DFT results

* monoclinic HfO2 [P21/c], C on O's site, on the O site with 3 Hf neighbours at a mean 2.08 Å, net spin 0 μB at charge +4 and 1 μB at charge +3, in a metastable form at charge +4: r2SCAN (remark: it has rearranged away from the named sites; the host also self-traps holes; such energies were too low in their lab check) vertical optical emission energy, defect to valence band, charge +3 before capture 0.33 eV, vertical hole photoionization energy of the defect in charge state +4 2.84 eV
* aqueous reaction HOOCCOOH + Sn(OH)3(OSn(OH)3) → Sn(OH)3(OC(O)(C(O)(OH))) + Sn(OH)4, 1 M undissociated species in pure water, implicit solvent only: DLPNO-CCSD(T)/CBS//B3LYP-D4 plus ωB97M-V/SMD solvation (remark: checked against only a few measurements) Δ_rG(25 °C) -9.0 kJ/mol
* ZrO2 in the polar orthorhombic Pca2_1 structure doped with Sn at 6.25% of cation sites and containing uncompensated O vacancies at 3.12% of O sites, cell and ions relaxed to zero stress, single Zr30Sn2O62 SQS cell: HSE06 on r2SCAN+rVV10 geometries (remark: not checked against measurements) calculated band gap (counting any defect levels) 3.4 eV
* AlN(10-10), with one F on each top Al and one H on each top N, surface Al atom (bonded to F and 3 N; 1.6 Å below the surface's top heavy atom; one of 6 alike): PBEsol ΔSCF on r2SCAN+rVV10 geometries (remark: its lab check passed, but had no case like this; its calibration, in a metal, may not carry over) Al 2p3/2 CEBE (vs. vacuum, calibrated to one measured line) 80.08 eV
* HfO2 with the monoclinic P21/c structure, Lu acceptors on 12.5% of the cation sublattice, O-site vacancies (3.12%) providing charge compensation, cell and ions relaxed to zero stress, single Hf28Lu4O62 SQS cell: PBEsol mean static relative permittivity at constant strain 17.4, smallest principal component of the clamped static dielectric tensor 14.8, intermediate principal component of the static permittivity tensor (clamped) 17.8, maximum principal value of the clamped static dielectric tensor (constant strain) 19.4
* H loss from RhH(CO)⁺ to give Rh(CO)⁺ in the gas phase: ωB97M-V//ωB97X-D3(BJ) (remark: not checked against measurements; unsure, as CCSD(T) disagrees) ΔE_diss(0 K) 2.34 eV
* gas-phase reaction TeH(SMe) → TeH + SMe: a collision-limit estimate on ωB97M-V//PBE0-D3(BJ) (remark: not checked against measurements; spin-orbit coupling is treated only roughly) log10 of an upper bound on the high-pressure rate constant in s⁻¹ at 200 °C -5.0, log10 of an upper bound on the high-pressure rate constant in s⁻¹ at 300 °C -1.2, log10 of an upper bound on the high-pressure rate constant in s⁻¹ at 400 °C 1.4
* MgO(100) (clean surface), etch step Cl2(g) → Cl (on 1 Mg) + Cl (on 1 O) (Cl2 breaking its Cl-Cl bond), 1.41 nm² supercell: rev-vdW-DF2//r2SCAN+rVV10 (remark: not checked against measurements) ΔE_ads prior to reaction (< 0 when bound) -0.71 eV, product energy relative to the separated reactants 0.14 eV
* polar orthorhombic (Pca2_1) ZrO2, Al on 6.25% of cation sites, Sc on 6.25% of cation sites, compensating O vacancies on 3.12% of O sites, zero stress, single Zr28Al2Sc2O62 SQS, single domain, axis 1 ∥ long axis, axis 3 ∥ P (fluorite reference): PBEsol (remark: not checked against measurements; a more distorted form of the stress-free polar phase is lower) d33 -4.7 pm/V, d31 2.6 pm/V, d32 -3.3 pm/V, d15 1.7 pm/V, d24 14.7 pm/V, effective piezoelectric coefficient d33,f of a clamped film along c -5.11 pm/V
* Nb-O hydrolysis step in acidic wet etching of Nb2O5 (modeled by the NbO(OH)2-ONbO(OH)2 cluster) with aqueous H3O⁺, 3 additional explicit water molecules, 1 M etchant, hydrolysis: ωB97M-V/SMD//B3LYP-D4 (remark: this method missed its lab check; rough, as its top isn't a saddle; the metal has fewer neighbors than in many solids, so may react far more easily than its film; the metal may hold too few waters; ωB97M-V's barriers on metals are below measured ones; forms with a further bridge, which can be much lower, were left out) electronic part (gas phase) of the Gibbs activation barrier at 25 °C 73.6 kJ/mol, implicit solvation contribution to the free energy barrier at 25 °C -20.8 kJ/mol, ZPE contribution to ΔG‡ at 25 °C -2.5 kJ/mol, thermal enthalpy part of the Gibbs energy barrier at 25 °C -3.3 kJ/mol, entropy correction (-TΔS) to the Gibbs activation energy at 25 °C 6.4 kJ/mol
* reactant complex of the gas-phase silylation Ni(tmeda)Cl2 + Si2H6 → Ni(tmeda)(SiH3)Cl + SiH3Cl, triplet; tmeda: tetramethylethylenediamine: ωB97X-V d(Si–Cl) for the bond formed by the reaction 3.52 Å, bond order (Mayer) of the Si–Cl bond formed on going from reactants to products 0.03
* α-quartz SiO2, Fe(i) center, total magnetization (μB): 4 for q = +2, 3 for q = +1: HISS (remark: this method missed its lab check) (1+/2+) defect level above the top of the valence band 4.38 eV, (1+/2+) defect level below the bottom of the conduction band 4.59 eV
* wz-Al0.75Sc0.25N with Hf and compensating vacancies on 6.25% and 2.08% of the cation lattice sites, respectively, (0001)-oriented film at +2% biaxial strain, single Al32Sc12Hf3N48 special quasirandom structure, monodomain: r2SCAN+rVV10 (remark: functionals disagree widely) frozen-ion piezoelectric stress coefficient e33 -0.27 C m⁻², internal-strain part of the piezoelectric stress constant e33 3.60 C m⁻²
* anatase TiO2 with 2 Y for Ti and 1 W for Ti in 8 formula units, lowest arrangement found, stress-free, space group P1: r2SCAN+rVV10 (remark: not checked against measurements; the anatase cell is partly reconstructed) maximum atomic displacement of O relative to its ideal position 1.26 Å
* clean (110) surface of molybdenum, reaction Ru(EtCp)2 → Ru(EtCp)* + EtCp* (Ru(EtCp)2 = bis(ethylcyclopentadienyl)ruthenium) at a full inhibitor layer of butanal (bound by butanal → C4H7O* + ½ H2; 5.9 per nm²), less one molecule per cell,, lateral cell area 1.54 nm², under 10 Pa of gas: transition-state theory on r2SCAN+rVV10 (remark: not checked against measurements; from a constrained structure, not a true saddle; the final products' energy is unknown; the inhibitors move aside, over an unknown barrier; with estimated vibrations) log10(r_net / s⁻¹) per site at 150 °C, competing reactions neglected -74.8, log10(r_net / s⁻¹) per site at 250 °C, competing reactions neglected -60.8, log10(r_net / s⁻¹) per site at 350 °C, competing reactions neglected -51.3
* fcc Co, Au(Co) center: PBEsol (remark: the same calculation in RPBE missed its lab check) relaxation volume ΔV_rel 7.0 Å³, slope of the defect formation energy versus biaxial strain in the (111) plane (tensile positive) -151 meV/%, strain coefficient of the formation energy for uniaxial stress along [100], tension positive -28 meV/%
* P42/nmc-phase HfO2 whose cation sites are 18.8% Ga and whose O sites are 4.69% vacant, the vacancies compensating the dopant, cell and ions relaxed to zero stress, single Hf26Ga6O61 SQS cell: HSE06 (remark: not checked against measurements; the tetragonal cell is distorted, and is tetragonal only on average) calculated band gap (counting any defect levels) 5.7 eV
* H interstitial near the amorphous HfO2/amorphous In3GaZn2O8 interface, on the a-In3GaZn2O8 side, 6.3 Å from interface 1, bonds: 1 O at charge +1, 2 In at charge -1: HSE06 (remark: one site in one model; a metastable level; its depth differs with its charge; this method missed its lab check; includes rebonding) vertical charge transition level above the VBM of amorphous In3GaZn2O8 (charge 0 → -1) 3.12 eV, relaxation energy after the vertical transition from charge 0 to -1 1.87 eV, vertical charge transition level above the VBM of amorphous In3GaZn2O8 (charge -1 → 0) 0.01 eV, relaxation energy after the vertical transition from charge -1 to 0 1.23 eV, ΔQ (0/-1) 14.4 amu^½ Å
* aqueous conversion of [YF(OH)(H2O)6]⁺ (dodecahedral, singlet) to [YF(OH)(H2O)4]⁺ (octahedral, singlet), water in the balanced reaction taken as liquid: LC-ωPBE-D3(BJ)/SMD//B3LYP-D4 with no outer waters (remark: not checked against measurements) standard Gibbs free energy change at 25 °C -12.1 kJ/mol
* amorphous Al2O3 with 7.2 OH per nm², reaction [C6H5S]* + MoCl5 → Cl* + [C6H5S]MoCl4 at a full inhibitor layer of benzenethiol (bound by PhSH + OH* → C6H5S* + H2O; 2.7 per nm²), less one molecule per cell,, 1.11 nm² cell: r2SCAN+rVV10 (remark: not checked against measurements; an unconfirmed saddle; one patch of a glass that a learned potential made; the slab has a lower form) transition-state energy relative to the separated reactants -1.13 eV, transition-state energy relative to the adsorbed state 0.56 eV
* melt-quenched amorphous InGaZnO4 (quench rate 270 K/ps), 24 Ga atoms, non-defective cell, melt-quench realization 1: LAK on r2SCAN geometries (remark: such values missed their lab check; a learned potential made the glass) ⁷¹Ga C_Q magnitude averaged over all sites 16.6 MHz, ⟨abs(C_Q)⟩ of ⁷¹Ga over the 18 sites with 4 Ga–O bonds each 18.3 MHz, ⟨abs(C_Q)⟩ of ⁷¹Ga over the 5 sites with 5 Ga–O bonds each 12.6 MHz
* bond scission in a free Te(CF3) molecule yielding Te and CF3: r2SCAN-D4//ωB97X-D3(BJ) (remark: not checked against measurements) BDE at 0 K 2.07 eV
* amorphous In-Ga oxide (In:Ga = 2:1), O atom (bonded to 2 In and 1 Ga; to 2 In and 2 Ga without the defect; 2.08 Å from the defect) at an O vacancy holding one H (charge -1; as H on metal; the missing O was bonded to 2 In and 1 Ga; nearest metals In at 1.4 Å, In at 1.9 Å, Ga at 2.2 Å, In at 3.4 Å and In at 3.4 Å): HSE06 on r2SCAN geometries (remark: such values missed their lab check; a learned potential made the glass; metals trap two of the electrons, and in HSE06 such forms are almost never as stable as charge +1) oxygen-17 quadrupolar coupling C_Q 4.78 MHz
* Al(N(CH3)2)3I/Al3Ta(110) (Al-terminated): rev-vdW-DF2 net adsorbate charge (Bader partitioning of the electron density) -1.18 e, ΔWF on adsorption, 1.86 nm² per adsorbate -0.05 eV, maximum harmonic vibrational wavenumber of the adsorbate 3068 cm-1
* aqueous reaction Si(OH)3-NH2 + OH⁻ (Si–N scission, SiN_x cluster model), microsolvated by 4 extra waters, 1 mol/L etchant, associative route: DLPNO-CCSD(T)/CBS//B3LYP-D4 plus ωB97M-V/SMD solvation (remark: this method missed its lab check; in ωB97M-V/SMD it lies below a neighboring minimum, so is no barrier from that side) Gibbs free energy of TS3 (H transfer) relative to the separated reactants at 25 °C 1.0 kJ/mol
* a single Ru adatom on Cu(100) with In in a quarter of its top layer: RPBE (remark: the same calculation in r2SCAN+rVV10 missed its lab check on metal adatoms; the adatom is metastable, as it's lower once it enters or rearranges the surface; the added element's arrangement is assumed) adatom adsorption energy, E_ads = E(slab+atom) − E(slab) − E(atom) -3.181 eV
* diamond-cubic Ge [Fd-3m], Cl(i) center: DD-RSH-CAM (remark: a lower state may be missing; this method missed its lab check) highest stable charge state 1 e, lowest stable charge state 0.00 e
* clean TiN(100) versus NH2/NH-terminated amorphous Si3N4 (4.3 and 4.3 nm⁻², respectively), initial uptake of tricarbonyl(trimethylenemethane)ruthenium after the inhibitor CF3COOH (100 Pa; a full layer wherever it stays), 10 Pa precursor partial pressure: transition-state theory on optB88-vdW//r2SCAN+rVV10 (no better than guessing on published processes) (remark: r2SCAN+rVV10 missed its lab check on sticking probabilities; first steps on ideal surfaces, not a film's selectivity; one patch of a glass that a learned potential made; the slab has a lower form; this approach missed its lab check on selectivity; uptake on Si3N4 is rough; uptake on TiN(100) may be too low) orders of magnitude in uptake-rate ratio, TiN(100) over Si3N4, at 150 °C -53.9, orders of magnitude in uptake-rate ratio, TiN(100) over Si3N4, at 250 °C -44.0, orders of magnitude in uptake-rate ratio, TiN(100) over Si3N4, at 350 °C -37.3
* amorphous indium gallium zinc oxide with an atomic ratio of In:Ga:Zn = 2:1:1, O vacancy (charge +1; the missing O was bonded to 2 In and 1 Ga; nearest metals In at 2.0 Å, In at 2.1 Å, Ga at 2.8 Å, Zn at 3.7 Å and Ga at 3.8 Å): r2SCAN (remark: not checked against measurements; a learned potential made the glass; this form is never the stable one in HSE06) overall ESR hyperfine broadening from In, Ga and H nuclei (standard deviation σ) 417.6 mT, standard deviation σ of the entire In, Ga and H hyperfine pattern in ESR after removing the nucleus with the largest contribution 54.8 mT, participation ratio P of the spin distribution (~170-atom cell, whole cell = 1) 0.035
* monoclinic (P21/c) HfO2 with Ga on 12.5% of the cation sites and Ta on 12.5% of the cation sites, stress-free, one quasi-random Hf24Ga4Ta4O64 cell: HSE06 on r2SCAN+rVV10 geometries (remark: not checked against measurements) energy above the polar orthorhombic phase (Pca2_1) -69.7 meV per formula unit
* amorphous indium gallium zinc oxide with an atomic ratio of In:Ga:Zn = 1:1:2, O atom (of a hydroxyl; neighbours Zn at 2.03 Å (which has 4 O), Zn at 2.11 Å (5 O), In at 2.18 Å (6 O); H at 0.983 Å; 0.98 Å from the defect) at interstitial H (charge +1; as a hydroxyl; nearest metals In at 2.5 Å, Zn at 2.5 Å, Zn at 2.5 Å, Ga at 2.9 Å and In at 3.2 Å): r2SCAN (remark: not checked against measurements; a learned potential made the glass; without the cell's charged background, about 0.2 eV higher per unit of positive charge; with the core hole its sign may differ) initial-state O 1s core-level binding energy shift relative to the O average in the defect-free film 1.27 eV, O 1s BE shift (initial state only, same atom, defective minus pristine) 1.81 eV
* wurtzite GaN with 16.7% In on the cation sublattice, cell and ions relaxed to zero stress, single Ga40In8N48 SQS cell: HSE06 (remark: not checked against measurements) basal-plane static dielectric constant at fixed strain 9.71, static dielectric constant along c at fixed strain 10.82